- Mg5AgIn4 (P4/mmm): PET-OMat-S (machine-learned potential) elastic constant C44 12.51 GPa, polycrystalline Poisson's ratio ν (Hill average) 0.357, longitudinal wave velocity of the polycrystalline aggregate 3.537 km s⁻¹, polycrystalline transverse sound velocity 1.668 km s⁻¹, Debye temperature from elastic constants 198.0 K
- Mn₃Ge₂ (No. 166): PET-OMat-S (machine-learned potential) elastic constant C44 59.08 GPa, polycrystalline Poisson's ratio ν (Hill average) 0.213, longitudinal wave velocity of the polycrystalline aggregate 5.135 km s⁻¹, polycrystalline transverse sound velocity 3.099 km s⁻¹, Debye temperature from elastic constants 425.7 K